Simulation summary

Task: estimate the HSE06 result for orthorhombic Zn2TiON2 (Cmc21).
Answer: lattice thermal conductivity in its best direction at 300 K by the Boltzmann equation in HSE06 7.00 W/(m K)

Q: What does HSE06 give for orthorhombic Ca3AlAs3 (Pnma) (temperature: 300)?
A: The lattice thermal conductivity in its best direction at 300 K by the Boltzmann equation in HSE06 is 3.48 W/(m K), the mean lattice thermal conductivity with one isotope of each element at 300 K by the Boltzmann equation in HSE06 is 2.23 W/(m K), the share of the heat-carrying phonons' scattering that is by four-phonon collisions at 300 K by the Boltzmann equation in HSE06 is 6.4 %, the free path beyond which half of the heat is carried at 300 K by the Boltzmann equation in HSE06 is 14.9 nm, the lattice thermal conductivity along a at 300 K by the Boltzmann equation in HSE06 is 1.70 W/(m K) and the lattice thermal conductivity along b at 300 K by the Boltzmann equation in HSE06 is 3.48 W/(m K).

Q: What does HSE06 give for rhombohedral BaZr(BO3)2 (R-3c)?
A: The lattice thermal conductivity in its best direction at 300 K by the Boltzmann equation in HSE06 is 2.43 W/(m K).

Task: estimate the HSE06 result for tetragonal CaAl2SiN4 (I-42m) (temperature: 300).
Answer: lattice thermal conductivity in its best direction at 300 K by the Boltzmann equation in HSE06 43.97 W/(m K), mean lattice thermal conductivity with one isotope of each element at 300 K by the Boltzmann equation in HSE06 40.40 W/(m K), share of the heat-carrying phonons' scattering that is by four-phonon collisions at 300 K by the Boltzmann equation in HSE06 4.9 %, free path beyond which half of the heat is carried at 300 K by the Boltzmann equation in HSE06 103.0 nm, lattice thermal conductivity along a at 300 K by the Boltzmann equation in HSE06 43.97 W/(m K) and lattice thermal conductivity along b at 300 K by the Boltzmann equation in HSE06 43.97 W/(m K)